Si2N2O (space group Cmc21) was studied in PBE0@PBE, where its calculated energy gap equals 7.37 eV.
An isolated sheet of MoS$_{2}$ (2L, θ = 0°, S-over-hollow registry) was studied in DFT-LDA, where its calculated energy gap equals 1.17 eV.